Q: What does r²SCAN give for interstitial H in amorphous InGaZnO4 of low density (5.53 g/cm³) (charge +1, as a hydroxyl whose O is bonded to Zn at 2.03 Å, Zn at 2.05 Å, In at 2.47 Å, with the next O 2.88 Å from H) (remark: a learned potential made the glass; this method's wavenumbers just missed their lab check)?
A: The O-H stretching frequency in the harmonic approximation is 3730 cm⁻¹, the d(O–H) is 0.968 angstrom and the H Bader charge is 0.57 e.

Task: estimate the r²SCAN result for H interstitial in 1:1:2 (In:Ga:Zn) amorphous In-Ga-Zn oxide (hydroxyl on Ga and In (O–metal distances 1.85 and 2.16 Å in that order), charge +1, closest O to H outside the hydroxyl at 1.8 Å) (remark: a learned potential made the glass; this method's wavenumbers just missed their lab check).
Answer: O-H stretching frequency in the harmonic approximation 3212 cm⁻¹, d(O–H) 0.991 angstrom and H Bader charge 0.64 e